Si–O bond cleavage in Si(OH)3-OSiH3 (a cluster model of SiO2) by H3PO4 in aqueous solution, etchant at 1 mol/L, no additional explicit waters, associative path by ωB97M-V/SMD//B3LYP-D4 (remark: this method missed its lab check) => relative Gibbs energy of the pre-reactive complex (25 °C, separated reactants as zero) 14.6 kJ mol⁻¹, Gibbs free energy of the first transition state (Si-O bond formation and H transfer) relative to the separated reactants at 25 °C 78.6 kJ mol⁻¹, Gibbs free energy of the intermediate (adduct) relative to the separated reactants at 25 °C 57.2 kJ mol⁻¹, G(product complex) − G(separated reactants) at 25 °C 26.3 kJ mol⁻¹
SiH(SiH3)2-H + F⁻ (aqueous Si-H cleavage, Si cluster model), associative pathway, 6 additional explicit waters, etchant concentration 1 mol/L by ωB97M-V/SMD//B3LYP-D4 (remark: this method missed its lab check) => relative Gibbs energy of the pre-reactive complex (25 °C, separated reactants as zero) 21.7 kJ mol⁻¹, Gibbs energy of activation Δ‡G for TS1 measured from the isolated reactants (formation of the Si-F bond, 25 °C) 53.8 kJ mol⁻¹, Gibbs free energy of the intermediate (adduct) relative to the separated reactants at 25 °C 50.0 kJ mol⁻¹, ΔG_TS2 (Si-H breaking + H transfer, T = 25 °C, relative to the free reactants) 107.2 kJ mol⁻¹, G(product complex) − G(separated reactants) at 25 °C -16.0 kJ mol⁻¹
the aqueous cleavage of the Zr-O bond of Zr(OH)3-OZr(OH)3 (a cluster model of ZrO2) by HF, no further explicit waters, etchant at 1 mol/L, a path on which the metal first binds the new group by r²SCAN-D4/SMD//B3LYP-D4 (remark: this method missed its lab check; includes the metal's uptake of water; the metal may hold too few waters; forms with a further bridge, which can be much lower, were left out) => relative Gibbs energy of the pre-reactive complex (25 °C, separated reactants as zero) -21.9 kJ mol⁻¹, Gibbs free energy of the first transition state (Zr-F bond formation and H transfer) relative to the separated reactants at 25 °C -17.7 kJ mol⁻¹, ΔG for forming the first intermediate, with the bond unbroken and a new non-water ligand on the metal, from the separate reactants at 25 °C -78.7 kJ mol⁻¹, free energy of the hydrogen-transfer transition state TS2 with respect to the isolated reactants at 25 °C -23.6 kJ mol⁻¹, Gibbs free energy of the second intermediate (bond intact, new non-water ligand on the metal) relative to the separated reactants at 25 °C -57.1 kJ mol⁻¹, free energy of the third transition state (Zr-O bond breaking) with respect to the isolated reactants at 25 °C -25.2 kJ mol⁻¹
wet-etch step in which aqueous H2F3⁻ breaks the Si-O bond of Si(OH)2-O in a Si(OH)2O(SiH2O) ring model of strained SiO2, associative pathway, 3 additional explicit waters, etchant concentration 1 mol/L by ωB97M-V/SMD//B3LYP-D4 (remark: this method missed its lab check) => relative Gibbs energy of the pre-reactive complex (25 °C, separated reactants as zero) 6.0 kJ mol⁻¹, Gibbs energy of activation Δ‡G for TS1 measured from the isolated reactants (formation of the Si-F bond, 25 °C) 23.2 kJ mol⁻¹, Gibbs free energy of the intermediate (adduct) relative to the separated reactants at 25 °C -23.5 kJ mol⁻¹, G(product complex) − G(separated reactants) at 25 °C -111.0 kJ mol⁻¹
breaking of the Hf-O bond in a cluster model of HfO2, Hf(OH)2F-OHf(OH)3, by aqueous H2O2 along a pathway that preserves the latter's O-O bond, 3 additional explicit H₂O, etchant at 1 mol L⁻¹, path starting with binding of the new group at the metal center by PBE0-D3(BJ)/SMD//B3LYP-D4 (remark: this method missed its lab check; includes the metal's uptake of water; the metal may hold too few waters; forms with a further bridge, which can be much lower, were left out) => relative Gibbs energy of the pre-reactive complex (25 °C, separated reactants as zero) -72.4 kJ mol⁻¹, Gibbs energy of activation Δ‡G for TS1 measured from the isolated reactants (formation of the Hf-O bond, 25 °C) -54.3 kJ mol⁻¹, ΔG for forming the first intermediate, with the bond unbroken and a new non-water ligand on the metal, from the separate reactants at 25 °C -89.0 kJ mol⁻¹, free energy of the hydrogen-transfer transition state TS2 with respect to the isolated reactants at 25 °C -87.8 kJ mol⁻¹, free energy of the H-transfer transition state TS3 relative to the isolated reactants at 25 °C -93.6 kJ mol⁻¹
the aqueous cleavage of the Si-O bond of Si(OH)3-OTi(OH)3 (a cluster model of a silicate of Ti) by acid hydrolysis with H3O⁺, 3 further explicit waters, etchant at 1 mol/L, associative path by r²SCAN-D4/SMD//B3LYP-D4 (remark: this method missed its lab check; includes the metal's uptake of water; the metal may hold too few waters; forms with a further bridge, which can be much lower, were left out) => relative Gibbs energy of the pre-reactive complex (25 °C, separated reactants as zero) 2.2 kJ mol⁻¹, Gibbs free energy of the first transition state (Si-O bond formation and H transfer) relative to the separated reactants at 25 °C 36.8 kJ mol⁻¹, Gibbs free energy of the intermediate (adduct) relative to the separated reactants at 25 °C 36.5 kJ mol⁻¹, Gibbs energy of the Si–O cleavage transition state (TS2) at 25 °C measured from the reactants at infinite separation 47.5 kJ mol⁻¹, G(product complex) − G(separated reactants) at 25 °C 19.4 kJ mol⁻¹
the aqueous oxidation of the Al-Sb bond of AlCl2(H2O)-SbH2 (a cluster model of AlSb) by H2O2, 3 further explicit waters, etchant at 1 mol/L, multistep oxidation by PBE0-D3(BJ)/SMD//B3LYP-D4 (remark: this method missed its lab check; includes the metal's uptake of water; the metal may hold too few waters) => relative Gibbs energy of the pre-reactive complex (25 °C, separated reactants as zero) -6.0 kJ mol⁻¹, Gibbs energy of activation Δ‡G for TS1 measured from the isolated reactants (formation of the Al-O bond, 25 °C) 17.8 kJ mol⁻¹, ΔG(separated reactants → intermediate) at 25 °C, with the bond still intact and a new ligand other than water on the metal 10.2 kJ mol⁻¹, ΔG‡ of TS2 measured from the separated reactants at 25 °C (Sb–O formation with Al–Sb and O–O scission and H transfer) 29.5 kJ mol⁻¹, G(product complex) − G(separated reactants) at 25 °C -424.3 kJ mol⁻¹
aqueous-phase reaction of OH⁻ with Si(SiH3)(OH)2-SiH3 (Si cluster model) that breaks the Si-Si bond, associative pathway, 2 additional explicit waters, etchant concentration 1 mol/L by DLPNO-CCSD(T)/CBS//B3LYP-D4 plus ωB97M-V/SMD solvation (remark: this method missed its lab check) => relative Gibbs energy of the pre-reactive complex (25 °C, separated reactants as zero) -26.1 kJ mol⁻¹, Gibbs energy of activation Δ‡G for TS1 measured from the isolated reactants (formation of the Si-O bond, 25 °C) 26.5 kJ mol⁻¹, Gibbs free energy of the first intermediate (adduct) relative to the separated reactants at 25 °C 3.2 kJ mol⁻¹, free energy of the second transition state (Si–Si bond breaking) with respect to the isolated reactants at 25 °C 8.2 kJ mol⁻¹, relative free energy of the bond-cleaved second intermediate bearing a new group on its center (25 °C, sum of isolated reactants set to zero) -25.2 kJ mol⁻¹, free energy of the H-transfer transition state TS3 relative to the isolated reactants at 25 °C -23.2 kJ mol⁻¹
cleavage of the Ge–Si bond by aqueous HF2⁻ in the GeH2(SiH3)-SiH3 cluster model of SiGe, with 6 extra water molecules treated explicitly, 1 mol L⁻¹ etchant, direct pathway involving no adduct by ωB97M-V/SMD//B3LYP-D4 (remark: this method missed its lab check) => relative Gibbs energy of the pre-reactive complex (25 °C, separated reactants as zero) 26.8 kJ mol⁻¹, Gibbs energy of the transition state relative to the separated reactants (Si-F forms, Ge-F forms, Ge-Si breaks and H transfer, 25 °C) 161.5 kJ/mol, G(product complex) − G(separated reactants) at 25 °C 18.0 kJ mol⁻¹
the aqueous oxidation of the Si-H bond of Si(SiH3)2(OH)-H (a cluster model of silicon) by H2O2 with F⁻, 3 further explicit waters, etchant at 1 mol/L, its parts already together, multistep oxidation by ωB97M-V/SMD//B3LYP-D4 (remark: this method missed its lab check) => relative Gibbs energy of the pre-reactive complex (25 °C, separated reactants as zero) 13.7 kJ mol⁻¹, Gibbs free energy of the intermediate (adduct) relative to the separated reactants at 25 °C 43.7 kJ mol⁻¹, second transition-state free energy at 25 °C for oxygen–hydrogen bond formation with hydrogen transfer and cleavage of the Si–H and O–O bonds, referenced to infinitely separated reactants 94.6 kJ mol⁻¹, G(product complex) − G(separated reactants) at 25 °C -422.6 kJ mol⁻¹
wet-etch hydrolysis of the Si-O bond of Si(C6H5)(OH)2-OSiH3 by water with H3PO4 as helper (cluster stand-in for a low-k film or silane monolayer), associative pathway, 3 additional explicit waters, etchant concentration 1 mol/L by r²SCAN-D4/SMD//B3LYP-D4 (remark: this method missed its lab check) => relative Gibbs energy of the pre-reactive complex (25 °C, separated reactants as zero) 9.8 kJ mol⁻¹, Gibbs energy of activation Δ‡G for TS1 measured from the isolated reactants (formation of the Si-O bond, 25 °C) 74.8 kJ mol⁻¹, Gibbs free energy of the first intermediate (adduct) relative to the separated reactants at 25 °C 61.6 kJ mol⁻¹, Gibbs free energy of the second intermediate (adduct) relative to the separated reactants at 25 °C 73.8 kJ mol⁻¹, G(product complex) − G(separated reactants) at 25 °C 25.2 kJ mol⁻¹
aqueous cleavage of the Ti-N bond of Ti(OOH)(OH)2-NHTi(OH)3 (a cluster model of titanium nitride in peroxide) by HF2⁻, 3 additional explicit H₂O, etchant at 1 mol L⁻¹, path starting with binding of the new group at the metal center by ωB97M-V/C-PCM//B3LYP-D4 (remark: this method missed its lab check; includes the metal's uptake of water; the metal may hold too few waters; forms with a further bridge, which can be much lower, were left out) => relative Gibbs energy of the pre-reactive complex (25 °C, separated reactants as zero) -17.7 kJ mol⁻¹, Gibbs energy of activation Δ‡G for TS1 measured from the isolated reactants (formation of the Ti-F bond, 25 °C) -14.4 kJ mol⁻¹, ΔG(separated reactants → intermediate) at 25 °C, with the bond still intact and a new ligand other than water on the metal -55.0 kJ mol⁻¹, G(product complex) − G(separated reactants) at 25 °C -123.9 kJ mol⁻¹